TASK gives N_O + F near the interface of amorphous SiO2 on amorphous InGaZnO4 (3.0 Å into the amorphous InGaZnO4 from interface 1) (remark: one site in one model; shallow levels aren't counted; includes a wider rearrangement of the stack; its depth differs with its charge) an equilibrium charge state for E_F = E_VBM of a-InGaZnO4 of 4 e and a stable defect charge for the Fermi level at the bottom of the conduction band of amorphous InGaZnO4 of -2 e.
harmonic transition-state theory on rev-vdW-DF2 predicts that the reaction Sc(Me-amd)Cp2* → Sc(cyclo[CCHCHCHCH])(Me-amd)(Cp)* + H* on Al/Sc-terminated Al3Sc(111) precovered with 3.4 C2H5 per nm² (2.03 nm² cell, Me-amd: N,N'-dimethylacetamidinate) (remark: this method missed its lab check on clean surfaces' barriers; may be too fast, as any rise to the separated fragments isn't counted) has a log10 of the forward rate coefficient in s⁻¹ at 200 °C of 1.0, a log10 of the forward rate coefficient in s⁻¹ at 300 °C of 3.3, a log10 of the forward rate coefficient in s⁻¹ at 400 °C of 4.9 and a log10 of the reactive sticking probability at 300 °C, assuming no blocking by the layer of -9.3.
r2SCAN-D4/SMD//B3LYP-D4 gives the aqueous cleavage of the Si-Si bond of SiH2F-SiH3 (a cluster model of silicon) by water (helped by H3PO4) (3 further explicit waters, etchant at 1 mol/L, associative path) (remark: this method missed its lab check; the vibrations don't confirm a saddle) a maximum Gibbs energy rise from the reactants or any minimum to a later transition state at 25 °C of 97.4 kJ/mol and a log10 k (Eyring, per bond, k in s⁻¹, 25 °C, 1 M etchant) of -4.3.
HSE predicts that boron at the indium position next to the hydrogen interstitial in cubic InP (space group F-43m) (charge 0, spin 1/2, about C3v symmetry, nucleus: In with 4 P at 2.55 to 2.58 Å, 6.67 Å from the atom with the most spin, mean of 3 alike) (remark: this charge is never the stable one) has a net spin within the atom's Voronoi cell of 0.008 electrons, a s contribution to the site's PAW-sphere spin magnetisation of 0.003 electrons, an atomic p spin population ρ_p (PAW sphere) of 0.005 electrons and a d-orbital spin population in the atom's PAW sphere of 0.001 electrons.